First-principles data

According to DFT-r2SCAN, cubic silver bromide (F-43m, no. 216) has a formation energy per atom of -0.42 eV per atom. Experimentally, AgBr (Fm-3m) has a formation enthalpy of -100.4 kJ/mol (298.15 K).
According to DFT-PBEsol, TiMn4ZnGa2 (I41/amd) has a formation energy per atom of -0.12 eV per atom.
According to DFT-r2SCAN, Nd2CrO4 (I4/mmm) has a formation energy per atom of -3.16 eV per atom.
At the DFT-PBE level, orthorhombic F3 Li1 Mn1 (Pna21, no. 33) shows a formation energy per atom of -2.55 eV per atom.
At the DFT-r2SCAN level, tetragonal barium sulfate (I41/amd, no. 141) shows a formation energy per atom of -2.36 eV per atom. As measured, BaSO4 (barite, Pnma) has a formation enthalpy of -351 kcal/mol.
According to DFT-r2SCAN, rhombohedral Mg1 S2 V1 (R-3m, no. 166) has a formation energy per atom of -1.44 eV per atom.
At the DFT-HSE06 level, monoclinic Hf7 O20 Ti3 (P2/c, no. 13) shows a formation energy per atom of -3.48 eV per atom.
According to DFT-PBE, orthorhombic B6 Ni1 Sc2 (Cmmm, no. 65) has a formation energy per atom of -0.64 eV per atom.
At the DFT-r2SCAN level, LiNiP (P4/nmm) shows a formation energy per atom of -0.65 eV per atom.
According to DFT-PBEsol, hexagonal Sb5 Ti1 U3 (P63/mcm, no. 193) has a formation energy per atom of -0.34 eV per atom.
According to r2SCAN+rVV10, monoclinic Co1 Sb1 Te1 (P21/c, no. 14) has a formation energy per atom of -0.20 eV per atom.
According to DFT-r2SCAN, rhombohedral Li2 Mg3 Si2 (R3m, no. 160) has a formation energy per atom of -0.24 eV per atom.
According to DFT-HSE06, rhombohedral F6 K2 Li1 Sc1 (R-3m, no. 166) has a formation energy per atom of -3.47 eV per atom.
According to r2SCAN+rVV10, monoclinic Al1 Rb1 Sb2 (P21, no. 4) has a formation energy per atom of -0.42 eV per atom.
According to DFT-r2SCAN, orthorhombic Os2 Si2 Ta1 Zr1 (Pmn21, no. 31) has a formation energy per atom of -0.75 eV per atom.
According to DFT-r2SCAN, PrCuBi2 (P4/nmm) has a formation energy per atom of -0.57 eV per atom.